Calculated properties

gaseous MoCl5(OEt); PBE0-D3(BJ); permanent dipole moment 4.47 D; E$_{HOMO}$ -8.62 eV; computed E$_{gap}$ (HOMO-LUMO) 3.28 eV; zero-point correction 203.2 kJ/mol; standard molar entropy at 298 K 487 J/(mol K); harmonic vibrational frequency of the most intense IR band 386 1/cm
clean (100) surface of TiN, reaction CF3C2H4SH → C3H4F3S* + H* (by S-H scission, with the H going to the surface's N), 1.16 nm² periodic slab model; RPBE//r²SCAN+rVV10 (remark: r2SCAN+rVV10 missed its lab check on barriers); transition-state energy relative to the adsorbed state 0.24 eV; energy of the transition state with respect to the separated reactants 0.50 eV
amorphous Si$_3$N$_4$, surface groups: 4.3 NH$_2$/nm² + 4.3 NH/nm², reaction N-[C2H6ClSi]* + MoO2Cl2 → N-MoOCl2(O[C2H6ClSi])* at a full inhibitor layer of dichlorodimethylsilane (bound by SiMe2Cl2 + H* → SiC2H6Cl* + HCl; 2.6 per nm²), 1.16 nm² periodic slab model; r²SCAN+rVV10 (remark: not checked against measurements; an unconfirmed saddle; its edge-sharing tetrahedra may be unusually reactive; one patch of a glass that a learned potential made; the slab has a lower form); energy of the transition state with respect to the separated reactants 1.44 eV; transition-state energy relative to the adsorbed state 2.26 eV
gaseous CoCp(CO)(N2)⁺, doublet, cation of: carbonyl(cyclopentadienyl)(dinitrogen)cobalt; r²SCAN-D4//ωB97X-D3(BJ); relative electronic energy of the quartet state (doublet = 0) 1.01 eV
Ni_6 cluster on the clean NiAl(110) surface, most stable structure that is 3D or stands on the surface; r²SCAN+rVV10; minimum intra-cluster Ni-Ni bond length 2.31 angstrom; nearest-neighbour distance to surface Al 2.29 angstrom; overall charge state of the cluster from Bader charge analysis -1.93 e; Hirshfeld-partitioned net spin moment on the supported cluster 4.6 μ_B; adhesion energy of the cluster to the support, without cluster relaxation energy (positive = attractive) 11.03 eV
bare non-crystalline InGaZnO$_4$, C atom (bonded to 3 H and C; one of 3 alike) of intact adsorbed dicobalt hexacarbonyl tert-butylacetylene, adsorbed at a surface density of 0.86 × 10¹⁴ per cm²; HSE06 ΔSCF on r²SCAN+rVV10 geometries (remark: not checked against measurements; one small patch, and a learned potential made the glass); core-level C 1s binding-energy shift (relative to C bonded to 3 H and C in gaseous CCTBA) -0.03 eV
amorphous mixed oxide of indium, gallium and zinc in the atomic proportions 2:1:2, O atom (neighbours Ga at 1.79 Å (which has 4 O), In at 2.10 Å (5 O), In at 2.10 Å (5 O); 2.12 Å from the defect) at an O vacancy (charge +1; the missing O was bonded to 2 In, 1 Ga and 1 Zn; nearest metals Zn at 1.9 Å, In at 2.2 Å, Ga at 2.4 Å, In at 2.6 Å and Zn at 3.1 Å); HSE06 on r²SCAN geometries (remark: not checked against measurements; a learned potential made the glass; it may ionize in a larger cell; this form is never the stable one in HSE06); ¹⁷O Fermi contact term -55.7 MHz; smallest-magnitude ¹⁷O A-tensor principal component -49.2 MHz; ¹⁷O hyperfine tensor eigenvalue of second-largest magnitude -49.6 MHz; oxygen-17 principal hyperfine parameter A of largest magnitude -68.4 MHz
gas-phase reaction TiCp2(OiPr)2 → TiCp2(OH)(OiPr) + propene; ωB97M-V//PBE0-D3(BJ) (remark: not checked against measurements); heat of reaction at 298 K (ΔH, negative if exothermic) 67.2 kJ/mol; G(products) − G(reactants) at 298 K and 1 bar 9 kJ/mol; G(products) − G(reactants) at 500 K and 1 bar -32 kJ/mol; G(products) − G(reactants) at 700 K and 1 bar -73 kJ/mol
amorphous mixed oxide of indium, gallium and zinc in the atomic proportions 1:3:6, O atom (neighbours Zn at 1.92 Å (which has 3 O), Ga at 1.95 Å (3 O), Zn at 2.03 Å (4 O), In at 2.33 Å (6 O); 2.22 Å from the defect) at an O vacancy holding one H (charge -1; as H on metal; the missing O was bonded to 2 In, 1 Ga and 1 Zn; nearest metals In at 2.0 Å, Zn at 2.0 Å, Ga at 2.5 Å, In at 2.6 Å and Zn at 3.1 Å); r²SCAN ΔSCF (remark: not checked against measurements; a learned potential made the glass; the structure isn't a minimum in HSE06; metals trap two of the electrons, and in HSE06 such forms are almost never as stable as charge +1; includes a lasting rearrangement of the glass; without the cell's charged background, about 0.2 eV higher per unit of positive charge); O 1s binding energy relative to the average for oxygen in the defect-free film -0.34 eV
methylated amorphous SiO2 (a model of SiOCH), with 2.8 Si-CH3 and 1.4 OH per nm², Si3H8 adsorbed, 1.45 nm² cell; transition-state theory on HSE06-D3(BJ)//r²SCAN+rVV10 (remark: not checked against measurements; one patch of a glass that a learned potential made; the slab may have a lower form); common logarithm of k$_{des}$ in s⁻¹ for the molecularly adsorbed species leaving intact at 150 °C 10.0; common logarithm of k$_{des}$ in s⁻¹ for the molecularly adsorbed species leaving intact at 250 °C 11.3; common logarithm of k$_{des}$ in s⁻¹ for the molecularly adsorbed species leaving intact at 350 °C 12.1; common logarithm of k$_{des}$ in s⁻¹ for the molecularly adsorbed species leaving intact at 450 °C 12.7
decomposition of N$_2$H$_4$* to NH$_2$NH* + H* on the (110) surface of molybdenum precovered with ethylbenzene at 1.7 molecules per square nanometer, 1.75 nm² cell, PhEt: ethylbenzene; rev-vdW-DF2 (remark: this method missed its lab check on clean surfaces' barriers; the search may have missed a lower arrangement of the layer; the clean surface's cell may differ in width); transition-state destabilisation relative to the clean surface, both energies referenced to the gas (positive = less stable) 0.30 eV
gaseous cyclo[C(CH3)CH2CH2CHCHCH], 10 Pa in 100 Pa of N2; unimolecular rate theory on PBE0-D3(BJ) (remark: the same calculation in ωB97M-V missed its lab check on main-group rates; faster routes may be missing); log₁₀ k$_{uni}$,tot (s⁻¹), upper bound for one-step decomposition at T = 100 °C -24.4; log₁₀ k$_{uni}$,tot (s⁻¹), upper bound for one-step decomposition at T = 200 °C -15.7; log₁₀ k$_{uni}$,tot (s⁻¹), upper bound for one-step decomposition at T = 300 °C -10.0; log₁₀ k$_{uni}$,tot (s⁻¹), upper bound for one-step decomposition at T = 400 °C -6.0; T(k$_{tot}$,upper = 0.01 s⁻¹) for one-step unimolecular decomposition 540 °C